{"compound": "cubic AlCuIrNi", "space_group": "F4̄3m, #216", "system": "(110) surface plane, film 6.2 angstroms in thickness", "method": "BEEF-vdW", "electronic density of states near the Fermi level (within about 0.2 eV) [states/eV per atom]": 0.920}
{"compound": "tetragonal Fe₃Ir₁₂Mo", "space_group": "P4/mmm, #123", "method": "TM", "remark": "not the ground state; doubtful: it includes the strain energy of another functional's geometry", "heat of formation [eV/atom]": -0.09}
{"compound": "tetragonal RhV₈", "space_group": "I4/mmm, #139", "system": "neutral Rh-on-vanadium antisite (Rh_V) (next to 8 V), supercell of 27 atoms, under rhodium-rich conditions", "method": "r²SCAN+rVV10+SOC", "remark": "doubtful: it includes the strain energy of another functional's geometry", "formation energy E_f [eV]": -1.60}
{"compound": "monoclinic ordered BaPt₃Sn₀.₅Ge₀.₅", "space_group": "C2/m, #12", "system": "neutral Ge self-interstitial (Geᵢ), simulation box of 30 atoms", "method": "PBEsol", "electronic density of states near the Fermi level (within about 0.4 eV) [states/eV per atom]": 0.411}
{"compound": "monoclinic ordered In₀.₂₅Ga₀.₂₅Al₀.₅P₀.₅Sb₀.₂₅As₀.₂₅", "space_group": "Cm, #8", "method": "r2SCAN", "average volume per atom [Å^3/atom]": 24.3}
{"compound": "trigonal Cd₅S₄Te₂Zn", "space_group": "P3m1, #156", "system": "neutral Cd vacancy (V_Cd) (site 4 of 5), 36-atom cell, chemical potentials of the pure elements", "method": "r²SCAN+D3(BJ)-ATM+SOC", "formation energy E_f [eV]": 1.48}
{"compound": "tetragonal Ag₂BeS₄Si", "space_group": "I4̄, #82", "system": "B dopant on a Si site (B_Si), 1 in every 5 substituted", "method": "r2SCAN", "substitution energy [eV]": 1.97}
{"compound": "trigonal Ba₃O₉SrTa₂", "space_group": "P3̄m1, #164", "system": "S dopant on an O site (S_O) (6-fold site), 1 in every 27 substituted", "method": "PBEsol", "substitution energy [eV]": 2.60}
{"compound": "rhombohedral Ag₂SrZn", "space_group": "R3̄m, #166", "system": "(112̄0) surface plane, film 9.1 angstroms in thickness", "method": "HSE06", "electronic density of states near the Fermi level (within about 0.2 eV) [states/eV per atom]": 0.329}
{"compound": "TiCoGe2", "space_group": "P4/nmm", "system": "(100) surface, 9.2 Å film", "method": "LDA", "work function [eV]": 4.69}
{"compound": "monoclinic Al₃Ga₂Zn₂", "space_group": "C2/m, #12", "system": "(100) surface plane, film 22.8 angstroms in thickness", "method": "r²SCAN+SOC", "work function [eV]": 4.31}
{"compound": "beta-B₂Mo", "system": "Pd dopant on a Mo site (Pd_Mo), 12.5% Pd substitution", "method": "HSE06", "electronic density of states near the Fermi level (within about 0.4 eV) [states/eV per atom]": 0.279}
{"compound": "CoCuSn2", "space_group": "P-3m1", "system": "(10-10) surface, 3.4 Å film", "method": "LDA", "remark": "doubtful: it includes the strain energy of another functional's geometry", "specific surface energy [J m-2]": 1.48}
{"compound": "LaPdGaN", "space_group": "P4/nmm", "system": "neutral La vacancy, 32-atom cell, from the pure elements", "method": "TM", "remark": "doubtful: it includes the strain energy of another functional's geometry", "formation energy E_f [eV]": 4.81}
{"compound": "KV5S8", "space_group": "C2/m", "system": "neutral V vacancy (site 1 of 3), 28-atom cell, from the pure elements", "method": "r2SCAN", "remark": "doubtful", "formation energy E_f [eV]": 3.67}
{"compound": "tetragonal ClGdO", "space_group": "P4/nmm, #129", "system": "Se dopant on a Cl site (Se_Cl), 1 in every 8 substituted", "method": "r2SCAN", "substitution energy [eV]": 3.24}
{"compound": "Sb4S2SeTe3", "space_group": "Cm", "system": "sheet, 2 layers", "method": "r²SCAN+D3(BJ)", "remark": "doubtful", "ionization potential [eV]": 5.93}
{"compound": "rhombohedral CoGe₄Ir₃Ta₄", "space_group": "R3m, #160", "method": "MACE-MPA-0 (machine-learned potential)", "K0 [GPa]": 158}
{"compound": "tetragonal CsI₄MgRb", "space_group": "I4mm, #107", "method": "r2SCAN", "heat of formation [eV/atom]": -1.65}
{"compound": "trigonal PdTe₂", "space_group": "P3̄m1, #164", "system": "In dopant on a Pd site (In_Pd), 1 in every 9 substituted", "method": "HSE06", "electronic density of states near the Fermi level (within about 0.4 eV) [states/eV per atom]": 0.408}
{"compound": "orthorhombic Al₃CaFe₂", "space_group": "Cmcm, #63", "system": "neutral Al-on-Fe antisite (Al_Fe), simulation box of 24 atoms", "method": "SOGGA", "electronic density of states near the Fermi level (within about 0.4 eV) [states/eV per atom]": 0.649, "near-EF spin polarization [%]": -18.68, "total magnetic moment per cell [Bohr magnetons]": 9.386, "largest on-site spin moment [Bohr magnetons]": 1.792}
{"compound": "CdHgS2", "space_group": "Pna21", "system": "(100) surface, 14.3 Å film", "method": "LDA", "computed band-gap energy [eV]": 0.70}
{"compound": "monoclinic CGeSi₄Sn₂", "space_group": "Pm, #6", "method": "PBEsol", "computed band-gap energy [eV]": 0.00}
{"compound": "orthorhombic Ca₃Li₃SnZn₅", "space_group": "Imm2, #44", "method": "HSE06", "average volume per atom [Å^3/atom]": 21.7}